First-principles data

* Sc3InN4 in C2/m, no. 12, point defect Al(In), 1 in 4: r2SCAN lattice constant a 20.93 Å, lattice constant b 3.196 Å, lattice constant c 5.537 Å, mean distance from the doped site to its 6 nearest neighbours 2.165 Å, change in volume per atom -2.245 %
* M'-yttrium tantalate, point defect W(Ta), 1 in 4: PBEsol lattice constant a 5.106 Å, lattice constant b 5.430 Å, lattice constant c 5.275 Å, mean distance from the doped site to its 6 nearest neighbours 2.005 Å, change in volume per atom -0.093 %
* defect chalcopyrite zinc thiogallate, point defect Al(Zn), 1 in 5: r2SCAN lattice constant a 5.348 Å, lattice constant c 10.40 Å, mean distance from the doped site to its 4 nearest neighbours 2.275 Å, change in volume per atom 1.667 %
* tetragonal TlInSe2 in I4/mcm: PBEsol lattice constant a 7.987 Å, lattice constant c 6.814 Å, density 7.290 g/cm³, mean distance to the nearest neighbour 2.817 Å, shortest distance between two atoms 2.622 Å [measured: a = 8.084, c = 6.844 Å (TlSe type, 298 K, X-ray powder diffraction), density = 7.18 g/cm³ (tetragonal, single crystal, 293 K)]
* Zr3C2N in P-31m, S substituting for C (site 1 of 3), 1 in 12: PBEsol lattice constant a 5.639 Å, lattice constant c 5.520 Å, mean distance from the doped site to its 6 nearest neighbours 2.491 Å, change in volume per atom 1.979 %
* yttrium tetraboride in P4/mbm, no. 127: LDA lattice constant a 7.016 Å, lattice constant c 3.962 Å, density 4.501 g/cm³, mean distance to the nearest neighbour 1.878 Å, shortest distance between two atoms 1.610 Å [measured: a = 7.09, c = 4.01 Å (tetragonal D1e), density = 4.36 g/cm³ (tetragonal, theoretical (X-ray) density)]
* KRbH2 in P4/mmm, O substituting for H, 5% O: PBEsol lattice constant a 3.422 Å, lattice constant c 6.846 Å, mean distance from the doped site to its 14 nearest neighbours 3.122 Å, change in volume per atom -1.018 %
* spinel copper cobalt sulfide: r2SCAN lattice constant a 9.424 Å, density 4.914 g/cm³, mean distance to the nearest neighbour 2.241 Å, mean distance from Cu to its 4 nearest neighbours 2.239 Å [measured: a = 9.477 Å (cubic), density = 4.65 g/cm³ (carrollite (spinel))]